Simulation summary

At the HSE06 level, B on Si's site next to O on C's site in 4H-SiC (P63mc) (in its lowest form at each charge) (remark: not checked against measurements) shows a lowest principal value of the elastic dipole (positive if it expands the crystal) (charge 0) of -15.1 eV, a middle principal value of the elastic dipole (positive if it expands the crystal) (charge 0) of -13.2 eV and a highest principal value of the elastic dipole (positive if it expands the crystal) (charge 0) of 4.0 eV.

According to r2SCAN, interstitial As in diamond cubic Si (Fd-3m) (in its lowest form at each charge) has a lowest principal value of the elastic dipole (positive if it expands the crystal) (charge -1, Fermi level at the valence band top) of 3.5 eV, a middle principal value of the elastic dipole (positive if it expands the crystal) (charge -1, Fermi level at the valence band top) of 6.0 eV and a highest principal value of the elastic dipole (positive if it expands the crystal) (charge -1, Fermi level at the valence band top) of 23.5 eV.

According to PBEsol, the vacancy-Ti pair (Vac$_{Hf}$–Ti$_{Hf}$) in monoclinic HfO$_2$ (#14) (in the lowest-energy configuration along its migration path) (remark: a rival form or path lies close; not checked against measurements) has a lowest principal value of the elastic dipole (positive if it expands the crystal) (charge -4, Fermi level at the valence band top) of -1.5 eV, a middle principal value of the elastic dipole (positive if it expands the crystal) (charge -4, Fermi level at the valence band top) of 6.7 eV and a highest principal value of the elastic dipole (positive if it expands the crystal) (charge -4, Fermi level at the valence band top) of 20.2 eV.

According to DD-r2SCAN, an interstitial Au atom in beta-Si$_3$N$_4$ (most stable configuration of each charge state) (remark: not checked against measurements) has a lowest principal value of the elastic dipole (positive if it expands the crystal) (charge -1, Fermi level at the valence band top) of 7.1 eV, a middle principal value of the elastic dipole (positive if it expands the crystal) (charge -1, Fermi level at the valence band top) of 9.8 eV and a highest principal value of the elastic dipole (positive if it expands the crystal) (charge -1, Fermi level at the valence band top) of 9.8 eV.

According to PBEsol, an interstitial F atom in zinc-blende SiGe (ordered phase of the alloy, lowest-energy point on the hopping path) (remark: not checked against measurements) has a lowest principal value of the elastic dipole (positive if it expands the crystal) (charge -1, Fermi level at the valence band top) of 1.4 eV, a middle principal value of the elastic dipole (positive if it expands the crystal) (charge -1, Fermi level at the valence band top) of 3.5 eV and a highest principal value of the elastic dipole (positive if it expands the crystal) (charge -1, Fermi level at the valence band top) of 3.5 eV.

At the r2SCAN level, the vacancy-O pair (Vac$_{N}$–O$_{N}$) in AlN (most stable configuration of each charge state) (remark: not checked against measurements) shows a lowest principal value of the elastic dipole (positive if it expands the crystal) (charge +1, Fermi level at the valence band top) of -7.6 eV, a middle principal value of the elastic dipole (positive if it expands the crystal) (charge +1, Fermi level at the valence band top) of -4.6 eV and a highest principal value of the elastic dipole (positive if it expands the crystal) (charge +1, Fermi level at the valence band top) of 7.5 eV.

According to r2SCAN, the N-N pair (N$_{O}$–N$_{O}$) in bixbyite In$_2$O$_3$ (#206) (most stable configuration of each charge state) (remark: the supercell may bias an open shell's anisotropy; not checked against measurements) has a lowest principal value of the elastic dipole (positive if it expands the crystal) (charge +1, Fermi level at the valence band top) of -1.3 eV, a middle principal value of the elastic dipole (positive if it expands the crystal) (charge +1, Fermi level at the valence band top) of 5.4 eV and a highest principal value of the elastic dipole (positive if it expands the crystal) (charge +1, Fermi level at the valence band top) of 9.1 eV.

According to HSE06, the F-Li pair (F$_{i}$–Li$_{Ga}$) in GaN (most stable configuration of each charge state) (remark: not checked against measurements) has a lowest principal value of the elastic dipole (positive if it expands the crystal) (charge -2, Fermi level at the valence band top) of 8.8 eV, a middle principal value of the elastic dipole (positive if it expands the crystal) (charge -2, Fermi level at the valence band top) of 10.9 eV and a highest principal value of the elastic dipole (positive if it expands the crystal) (charge -2, Fermi level at the valence band top) of 19.2 eV.

At the r2SCAN level, the H-vacancy pair (H$_{i}$–Vac$_{In}$) in CuAu-type InGaAs$_2$ (ordered phase of the alloy, minimum-energy defect configuration at each q) (remark: not checked against measurements) shows a lowest principal value of the elastic dipole (positive if it expands the crystal) (charge 0) of -16.6 eV, a middle principal value of the elastic dipole (positive if it expands the crystal) (charge 0) of -3.5 eV and a highest principal value of the elastic dipole (positive if it expands the crystal) (charge 0) of -2.3 eV.

At the DD-r2SCAN level, the H-H pair (H$_{i}$–H$_{i}$) in theta-Al$_2$O$_3$ (most stable configuration of each charge state) (remark: not checked against measurements) shows a lowest principal value of the elastic dipole (positive if it expands the crystal) (charge 0) of 5.7 eV, a middle principal value of the elastic dipole (positive if it expands the crystal) (charge 0) of 6.6 eV and a highest principal value of the elastic dipole (positive if it expands the crystal) (charge 0) of 11.3 eV.

According to DD-r2SCAN, Os on Ga's site in InGaZnO4 (P2/m) (with its cations ordered, in its lowest form at each charge) (remark: the supercell may bias an open shell's anisotropy; not checked against measurements) has a lowest principal value of the elastic dipole (positive if it expands the crystal) (charge +3, Fermi level at the valence band top) of 9.5 eV, a middle principal value of the elastic dipole (positive if it expands the crystal) (charge +3, Fermi level at the valence band top) of 14.7 eV and a highest principal value of the elastic dipole (positive if it expands the crystal) (charge +3, Fermi level at the valence band top) of 24.1 eV.

According to r2SCAN, a substitutional Ti impurity at the Ga site in monoclinic Ga$_2$O$_3$ (most stable configuration of each charge state) (remark: not checked against measurements) has a lowest principal value of the elastic dipole (positive if it expands the crystal) (charge +1, Fermi level at the valence band top) of 0.7 eV, a middle principal value of the elastic dipole (positive if it expands the crystal) (charge +1, Fermi level at the valence band top) of 1.5 eV and a highest principal value of the elastic dipole (positive if it expands the crystal) (charge +1, Fermi level at the valence band top) of 2.1 eV.

At the r2SCAN level, an interstitial Cu atom in monoclinic ZrO$_2$ (in the lowest-energy configuration along its migration path) (remark: not checked against measurements) shows a lowest principal value of the elastic dipole (positive if it expands the crystal) (charge +1, Fermi level at the valence band top) of 3.5 eV, a middle principal value of the elastic dipole (positive if it expands the crystal) (charge +1, Fermi level at the valence band top) of 6.5 eV and a highest principal value of the elastic dipole (positive if it expands the crystal) (charge +1, Fermi level at the valence band top) of 12.9 eV.

According to HSE06, the vacancy-N pair (Vac$_{O}$–N$_{O}$) in α-quartz SiO$_2$ (#154) (most stable configuration of each charge state) (remark: not checked against measurements) has a lowest principal value of the elastic dipole (positive if it expands the crystal) (charge -1, Fermi level at the valence band top) of -6.1 eV, a middle principal value of the elastic dipole (positive if it expands the crystal) (charge -1, Fermi level at the valence band top) of -0.1 eV and a highest principal value of the elastic dipole (positive if it expands the crystal) (charge -1, Fermi level at the valence band top) of 4.1 eV.

According to r2SCAN, an interstitial Au atom in C (#227) (in the lowest-energy configuration along its migration path) (remark: this method missed its lab check) has a lowest principal value of the elastic dipole (positive if it expands the crystal) (charge +1, Fermi level at the valence band top) of 51.3 eV, a middle principal value of the elastic dipole (positive if it expands the crystal) (charge +1, Fermi level at the valence band top) of 61.3 eV and a highest principal value of the elastic dipole (positive if it expands the crystal) (charge +1, Fermi level at the valence band top) of 104.8 eV.

According to HSEsol, Co at a substitutional site in Ge (most stable configuration of each charge state) has a lowest principal value of the elastic dipole (positive if it expands the crystal) (charge -1, Fermi level at the valence band top) of -5.7 eV, a middle principal value of the elastic dipole (positive if it expands the crystal) (charge -1, Fermi level at the valence band top) of 0.7 eV and a highest principal value of the elastic dipole (positive if it expands the crystal) (charge -1, Fermi level at the valence band top) of 0.7 eV.